Simulation summary

Sb4Te2S [#166]
functional: r²SCAN+rVV10
zz component of the S electric-field-gradient tensor in its principal axis system: -0.42 ×10²¹ V/m²
asymmetry parameter of the electric field gradient at S: 0.00
modulus of the sulfur nuclear quadrupole coupling e²Qq/h: 0.710 MHz
highest nuclear quadrupole resonance frequency of sulfur: 0.355 MHz